Compound & Space group & System & Method & Remark & Average electron effective mass [m_0] \\
\hline
trigonal lead niobium oxide Pb₄Nb₂O₉ & P-3m1 & at 2 GPa & PBE & - & 0.52 \\
NaInO2 & R-3m & +1.6% biaxial strain in the (0001) plane & PBEsol & - & 0.26 \\
hexagonal SrKCO₃F & P-6m2 & in the KCaCO₃F lattice & r2SCAN & - & 0.61 \\
YInAlN3 & I4mm & - & mBJ & - & 0.19 \\
tetragonal Pb₂Cs₂Cl₃Br₃ & P-4m2 & - & r2SCAN & - & 0.26 \\
tetragonal ordered MgS₀.₅Se₀.₅ & P4/mmm & uniaxially strained by -0.75% along [110] & WC & - & 0.31 \\
monoclinic AlBN₂ & Cm & uniaxial [010] strain of +4.5%, laterally clamped & PBEsol & - & 0.75 \\
trigonal indium gallium scandium nitride In₄GaSc₃N₈ & P3m1 & - & PBEsol & - & 0.18 \\
B1 rubidium fluoride & - & -3% (110) biaxial strain & RPBE+D3 & - & 0.50 \\
zinc-blende aluminum phosphide & F-43m & -0.8% (001) biaxial strain & PBEsol+D3(BJ) & - & 0.31 \\
rhombohedral LaBa₂SbO₆ & R-3 & -2% (0001) biaxial strain & LDA & - & 0.64 \\
monoclinic ordered Ge₀.₅Sn₂.₅N₄ & Pm & - & rev-vdW-DF2 & - & 0.13 \\
Al2InGaO6 & R3 & on the lattice of Sc2InGaO6 & PBEsol & - & 0.21 \\
cubic Ge₂HfTiO₆ & Fm-3m & - & PBE & - & 0.28 \\
sulvanite-type Cu3TaSe4 & P-43m & +0.8% uniaxial strain along [111] & PBEsol & - & 1.07 \\
monoclinic Zn₂Cd₂S₃Se & Pm & - & PBE & - & 0.12 \\
wurtzite MgTe & P63mc & +2% uniaxial strain along [1-100] & PBEsol & - & 0.17 \\
tetragonal ordered Na₀.₈Li₀.₂Br & I4/mmm & - & PBEsol & - & 0.32 \\
tetragonal YNbO₄ (yttrium niobate) & P-4m2 & at 2 GPa & PBEsol & doubtful & 0.60 \\
Mg3CdZn4O8 & Pm & +1.5% shear strain between [001] and [010] & PBEsol & doubtful: the differences between the cells may be largely numerical noise or rounding & 0.21 \\
trigonal ZrSiC₂ & P3m1 & - & RPBE & doubtful & 0.66 \\
orthorhombic strontium calcium titanium oxide SrCaTi₂O₆ & Cmcm & - & PW91 & doubtful & 0.69 \\
tetragonal barium tin titanium oxide Ba₂SnTiO₆ & P4mm & under +4.5% shear between [001] and [100] & LDA & - & 0.50 \\
monoclinic GeSi₂O₆ & C2 & in the ZrSi₂O₆ lattice & PBE & - & 0.57 \\